First-principles data

crystal & system & functional & remark & energy change of reaction from isolated reactants to adsorbed products [eV] \\
\hline
bare ruthenium(0001) & reaction HfCp2Cl2 → C10H9Cl2Hf* + H* (by C-H scission; HfCp2Cl2 = dichlorobis(cyclopentadienyl)hafnium) at a full inhibitor layer of (dimethylamino)trimethylsilane (bound by SiMe3(NMe2) → SiC5H14N* + ½ H2; 1.9 per nm²), simulation cell cross-section 1.57 nm² & rev-vdW-DF2//r2SCAN+rVV10 & not checked against measurements; the inhibitors move aside, over an unknown barrier & -0.69 \\